Computed values

Q: What does LC-ωPBE-D3(BJ)/SMD//B3LYP-D4 give for the aq. reaction producing BH2(NH2) + B(OH)3 from B(OH)2(NHBH2) + H2O (1 M in pure H2O, no dissociation, no explicit solvent waters) (remark: checked against only a few measurements)?
A: The reaction free energy at 25 °C is -45.9 kJ/mol.